LaNdAl2O6 (lanthanum neodymium aluminum oxide) (R32); r²SCAN (remark: 4f moments left out); net magnetic moment μ: 0.00 μB/atom